Computed values

When Ni1 Pt1 S2 (Pmc2_1, #26) is calculated with r2SCAN+rVV10, the enthalpy of formation is -0.48 eV/atom.
We ran r2SCAN on Mg1 N4 W2 (R-3m, #166) and found that its enthalpy of formation is -0.77 eV/atom.
We ran r2SCAN on Na1 Nb1 O6 Sr1 V1 (Fdd2, #43) and found that its enthalpy of formation is -2.87 eV/atom.
When Pb2 Ra5 Te4 (R-3m, #166) is calculated with optB86b-vdW, the enthalpy of formation is -1.35 eV/atom.
We ran r2SCAN+rVV10 on Ga3 S7 (Cc, #9) and found that its enthalpy of formation is -0.59 eV/atom.
When Co2 Si1 V1 (P6_3/mmc, #194) is calculated with r2SCAN, the enthalpy of formation is -0.33 eV/atom.
We ran r2SCAN+U on Mg3Ti4O8 (Immm) and found that its enthalpy of formation is -2.88 eV/atom.
When Au2 C1 Mo1 O6 (P4_2/nnm, #134) is calculated with r2SCAN+rVV10, the enthalpy of formation is -1.03 eV/atom.
We ran r2SCAN on Mn1 Ni2 (I4_1/amd, #141) and found that its enthalpy of formation is -0.19 eV/atom.
When Hf1 Mn1 Zn2 (P6_3/mmc, #194) is calculated with r2SCAN, the enthalpy of formation is -0.23 eV/atom.
We ran r2SCAN on Ge1 Pt1 Y1 (I4_1md, #109) and found that its enthalpy of formation is -1.16 eV/atom.
When CuScS2 (P3m1) is calculated with r2SCAN, the enthalpy of formation is -1.49 eV/atom.
When Cs1 F12 Li3 Ti2 (P312, #149) is calculated with r2SCAN, the enthalpy of formation is -3.39 eV/atom.
We ran r2SCAN+rVV10 on MnBe2Sb (P3m1) and found that its enthalpy of formation is -0.16 eV/atom.
We ran r2SCAN on Fe3 Li2 Na3 O15 Zr4 (P-62m, #189) and found that its enthalpy of formation is -2.65 eV/atom.
When Ni3 O5 Sn1 (Pc, #7) is calculated with r2SCAN+U+rVV10, the enthalpy of formation is -1.45 eV/atom.
When La7 Mo7 O30 (R-3, #148) is calculated with r2SCAN+U, the enthalpy of formation is -2.84 eV/atom.
When La1 S6 Sb1 Ti1 (Cmc2_1, #36) (without spin polarization) is calculated with r2SCAN+rVV10, the enthalpy of formation is -1.22 eV/atom.
We ran r2SCAN+U+rVV10 on FePdSbO5 (P2/m) and found that its enthalpy of formation is -1.42 eV/atom.
We ran r2SCAN+rVV10 on Bi3 Pd3 Y1 (Cmc2_1, #36) and found that its enthalpy of formation is -0.56 eV/atom.
We ran r2SCAN+rVV10 on Ni1 S5 Zn3 (Pmn2_1, #31) and found that its enthalpy of formation is -0.74 eV/atom.
When Cr3Ta7O19 (Pm) is calculated with r2SCAN, the enthalpy of formation is -2.71 eV/atom.
When Bi2Cd2Mn3In2Ga2Te8 (Pmm2) is calculated with r2SCAN+rVV10, the enthalpy of formation is -0.35 eV/atom.
When Ca3 Ir1 O6 (P2_1/c, #14) is calculated with HSE06, the enthalpy of formation is -2.14 eV/atom.
When Ag2GaIO6 (R-3) is calculated with r2SCAN+rVV10, the enthalpy of formation is -0.66 eV/atom.
We ran r2SCAN+U on Fe4 O9 Sc2 (R-3c, #167) and found that its enthalpy of formation is -2.40 eV/atom.
When B6 W1 (C2/m, #12) is calculated with r2SCAN, the enthalpy of formation is -0.07 eV/atom.
We ran r2SCAN on Ni1 Rh7 S12 (P1, #1) and found that its enthalpy of formation is -0.58 eV/atom.
We ran r2SCAN on Mn6 Nb2 Sn1 Ti3 (P-3m1, #164) and found that its enthalpy of formation is -0.09 eV/atom.
We ran r2SCAN on C1 N4 Si4 (Pna2_1, #33) and found that its enthalpy of formation is -1.01 eV/atom.
When Au1 Ga1 O4 Zr1 (P1, #1) is calculated with r2SCAN, the enthalpy of formation is -2.27 eV/atom.
When NiZrWN4 (Pnma) is calculated with r2SCAN, the enthalpy of formation is -0.75 eV/atom.